Simulation summary

PBE0 predicts that PbLuAgF6 (space group P-6) has a computed VBM–CBM gap of 6.3 eV.
r2SCAN+rVV10 gives BiCl3 (space group P6_3) a computed VBM–CBM gap of 3.6 eV.
DFT-HSE06 gives Li3CuS2 (space group P3m1) a computed VBM–CBM gap of 2.5 eV.
DFT-HSE06 gives BiIrBr (space group P-3m1) a computed VBM–CBM gap of 1.4 eV.
r2SCAN+U predicts that PbMnFe4O8 (space group P31m) has a computed VBM–CBM gap of 1.9 eV.
HSEsol predicts that Rb2AgIBr2 (space group Pnma) has a computed VBM–CBM gap of 3.8 eV.
DFT-HSE06 predicts that SrMg2N2 (space group P-3m1) has a computed VBM–CBM gap of 3.0 eV.
DFT-r2SCAN predicts that Ba3Nb4O12 (space group P4/mmm) has a computed VBM–CBM gap of 0.0 eV.